Simulation summary

At the PBEsol level, Ba2RhAgN in P4/mmm shows a K0 of 63 GPa.
At the r2SCAN+D3(BJ) level, RbO8 in P-1 shows a K0 of 21 GPa.
According to PBEsol, LaB2C6 in P6/mmm has a K0 of 160 GPa.
At the MACE-MPA-0 (machine-learned potential) level, RbHI2 in I4/mcm shows a K0 of 10 GPa.
At the PET-MAD-S 1.6 (machine-learned potential) level, NaLi2AgI4 in Aem2 shows a K0 of 16 GPa.
At the PBEsol level, Mg3RhCu2 in P4/mmm shows a K0 of 89 GPa.
At the r2SCAN level, Sn2GeN4 in Imma shows a K0 of 199 GPa.
At the SevenNet-l3i5 (machine-learned potential) level, Ba4ZnAg3Pb4 in Imm2 shows a K0 of 32 GPa.
At the PET-OMat-S (machine-learned potential) level, Au12Zn3Cu in Im-3m shows a K0 of 126 GPa.
According to PBEsol, WMo4Si3 in I4/mcm has a K0 of 262 GPa.
At the SevenNet-0 (machine-learned potential) level, Rb2PdO2 in Immm shows a K0 of 43 GPa.
According to PET-OMat-S (machine-learned potential), Y5Sc3C2N2S4 in Cm has a K0 of 114 GPa.
At the PBEsol level, Ti4N3 in I4/mmm shows a K0 of 250 GPa.
According to PBEsol, Rb2CaZn2Se2S2 in Cm has a K0 of 29 GPa.
At the PBEsol level, PtBiS in P213 shows a K0 of 113 GPa.
At the bond-order (force field) level, ordered Cd0.8Zn0.2Te in Cm shows a K0 of 40 GPa.
At the PET-MAD-S 1.6 (machine-learned potential) level, Ag7Al3 in P-1 shows a K0 of 88 GPa.
At the PBEsol level, Ti3V2C5 in C2/m shows a K0 of 292 GPa.
According to r2SCAN, Ru2Ir2Co in R3m (remark: doubtful) has a K0 of 308 GPa.
At the PET-OMat-S (machine-learned potential) level, WCo3Al2 in P4/mmm shows a K0 of 203 GPa.
At the MACE-MPA-0 (machine-learned potential) level, HfZrGe in P-62m shows a K0 of 134 GPa.
According to PET-OMAD-S (machine-learned potential), YPdBi2 in P4/nmm has a K0 of 70 GPa.
According to MACE-MPA-0 (machine-learned potential), Ti4TaNbP2 in Amm2 has a K0 of 178 GPa.
According to EAM (force field), TiTa2Mo3 in P4/mmm has a K0 of 205 GPa.